Simulation summary

Calculations on a Ga atom (bonded to 5 O; 3.96 Å from the defect) at an O vacancy holding one H (charge -1; as H on metal; the missing O was bonded to 1 In, 1 Ga and 2 Zn; nearest metals Ga at 1.7 Å, Zn at 1.9 Å, In at 2.4 Å, Zn at 2.5 Å and Ga at 3.5 Å) in amorphous InGaZnO4 (cooled at 3 K/ps) with r2SCAN (remark: such values missed their lab check; a learned potential made the glass; it may ionize in a larger cell; metals trap two of the electrons, and in HSE06 such forms are almost never as stable as charge +1) yield a ⁷¹Ga quadrupolar coupling constant C_Q of 15.6 MHz and an asymmetry parameter of the nuclear quadrupole interaction of 0.40.